{"formula": "Nb2S4Tl", "sg": "R-3m", "case": "spin polarization neglected", "xc": "r2SCAN+rVV10", "density [g/cm³]": 6.11, "cohesive energy [eV/atom]": 5.15, "states at Fermi level [per eV per atom]": 0.582}
{"formula": "germanium arsenide (GeAs)", "sg": "R-3m", "observed": "GeAs (tetragonal high-pressure phase (distorted NaCl), quenched, I4mm): density 6.1 g/cm³ (X-ray density)", "xc": "r2SCAN", "density [g/cm³]": 5.40, "energy above competing phases [meV/atom]": 131, "cohesive energy [eV/atom]": 3.30, "states at Fermi level [per eV per atom]": 0.25}